Computed values

When a neutral As-site vacancy (VAs) in Al2 As1 P1 [R3m] (28-site supercell) is calculated with DFT (r2SCAN) (remark: doubtful), the net μ$_{spin}$ per cell is 1 μ_B.
We ran DFT (PBEsol) on a neutral Hf-site vacancy (VHf) in HfZrO$_4$ (hafnium zirconate) [P$\bar{4}$m2] (24-site supercell) (remark: doubtful) and found that its largest single-site spin moment (m$_{max}$) is 0.617 μ_B.
When Cd1 Mg1 Se2 [P3m1] is calculated with HSEsol, the calculated E$_g$ is 2.14 eV.
When the 3C-aluminium nitride (110) surface (4.6 Å thick film) is calculated with DFT (LDA), the ionisation energy is 5.39 eV. When AlN (P63mc) is measured, the ionisation energy is 9.5 eV (air-exposed epitaxial film, unchanged after sputter and anneal, synchrotron ARUPS).
We ran DFT (LDA) on the Co1 Ni1 Si2 (001) surface [P2$_1$] (13.3 Å thick film) and found that its electronic density of states near the Fermi level (within about 0.2 eV) is 0.478 states/eV per atom.
When neutral Nb on the Li site (NbLi) in Li1 Na1 Nb2 O6 [R3] (40-site supercell) is calculated with DFT (PBE), the avg. 1NN radial relaxation around the defect (+ outward, − inward) is -0.124 Å and the displacement d$_{max}$ of the most displaced host atom is 0.270 Å.
When C2 Ge1 Si2 Sn1 [I$\bar{4}$m2] is calculated with MACE-MPA-0 (machine-learned potential) (remark: doubtful: it relaxed to a cell whose proportions differ from the given one's by over 8%), the elastic stiffness coefficient c$_{44}$ is 58.78 GPa, the ν$_H$ is 0.321, the theoretical Vickers hardness (H$_v$, empirical model) is 7.074 GPa, the longitudinal wave velocity of the polycrystalline aggregate is 6.104 km/s, the polycrystalline transverse sound velocity is 3.135 km/s and the Debye temperature (elastic) is 416.9 K.
We ran hybrid DFT (HSE06) on WMo3S8 [Cm] and found that its calculated E$_g$ is 1.35 eV.
When a 2D sheet of Se4 Ti1 Zr1 is calculated with DFT (PBE), the WF is 5.34 eV.
When the Cu2 Ge2 Hf1 Ti1 (100) surface [I4mm] (7.4 Å thick film) is calculated with DFT (PBEsol), the specific surface energy is 2.25 J/m^2.
We ran DFT (PBE) on Br-site Cl (ClBr) in a sheet of Br1 Li1 O4 (1 out of 4) (remark: doubtful: it includes the strain energy of another functional's geometry) and found that its ΔE$_{sub}$ is -1.44 eV.
When Br3 F1 Na4 [Pm$\bar{3}$m] is calculated with DFT (PBE) (remark: doubtful), the hole effective mass (harmonic mean over directions) is 1.856 m_0.